Computed values

GaN, Ce atom occupying a Ga lattice site (Ce_Ga), charge state +1, free-carrier scattering neglected, defect concentration 1 × 10²⁰ cm⁻³ by HSE06 (partly with r²SCAN force constants) + T-matrix and Boltzmann transport (remark: the same calculation in r2SCAN missed its lab check on dopants that give free carriers) → average phonon-defect relaxation rate 1/τ at 1 THz, mass mismatch only 0.048 ns⁻¹, average phonon-defect relaxation rate 1/τ at 1.5 THz, mass mismatch only 0.28 ns⁻¹, average phonon-defect relaxation rate 1/τ at 2 THz, mass mismatch only 1.1 ns⁻¹, average phonon-defect relaxation rate 1/τ at 3 THz, mass mismatch only 13 ns⁻¹, average phonon-defect relaxation rate 1/τ at 4 THz, mass mismatch only 77 ns⁻¹, average phonon-defect relaxation rate 1/τ at 6 THz, mass mismatch only 28 ns⁻¹
bare anatase TiO2(001), etch step *TiCl2 + HCl(g) → *TiCl2-Cl + H (on 1 O) (HCl splitting its H-Cl bond; once the site has reacted with 2 HCl), 1.28 nm² cell by rev-vdW-DF2//r²SCAN+rVV10 (remark: not checked against measurements; the reference surface relaxed to a lower form; the surface is metastable, as it has a lower form) → activation energy Ea, referenced to the adsorbed state 0.06 eV, ETS relative to the separated reactants -0.17 eV, Ea,rev 0.46 eV, max_(i<j) (Ej − Ei) along the reaction path 0.06 eV
loss of one H atom from adsorbed IrH(CO)4 to the Ir(111) surface, leaving Ir(CO)4* and H*, at a NH precoverage of 5.8 per nm², 1.03 nm² of surface per periodic cell by r²SCAN+rVV10//rev-vdW-DF2 (remark: the same calculation in rev-vdW-DF2 missed its lab check on clean surfaces' barriers; the layer rearranges into a higher form than its reference, and a lower one may exist; an adsorbed state may be short-lived) → activation energy (Ea) relative to the adsorbed reactant state 0.14 eV
surface reaction Hf(HBr)NBr2_ads → HfNBr2_ads + HBr_ads at the Hf/N-terminated (100) surface of HfN by harmonic transition-state theory on optB88-vdW//rev-vdW-DF2 (remark: the same calculation in rev-vdW-DF2 missed its lab check on barriers; freeing the products takes more than this barrier; a reactant or product has no intact minimum) → log10 of the forward rate coefficient in s⁻¹ at 200 °C 11.9, log10 of the forward rate coefficient in s⁻¹ at 300 °C 11.9, log10 of the forward rate coefficient in s⁻¹ at 400 °C 12.0